{"compound": "ordered Ge0.875Si0.125", "space_group": "#156", "method": "PET-MAD-S 1.6 (machine-learned potential)", "energy of formation [eV per atom]": 0.0}
{"compound": "TiTaNbC3", "space_group": "#107", "method": "DFT (PBE)", "remark": "doubtful: it includes the strain energy of another functional's geometry", "energy of formation [eV per atom]": -0.7}
{"compound": "AgBaGaF6", "space_group": "P312", "method": "DFT (PBEsol)", "remark": "doubtful: it includes the strain energy of another functional's geometry", "energy of formation [eV per atom]": -2.7}
{"compound": "ZrGeH2", "space_group": "#25", "method": "PET-OMat-S (machine-learned potential)", "remark": "doubtful: it relaxed to a cell whose proportions differ from the given one's by over 8%", "energy of formation [eV per atom]": 0.0}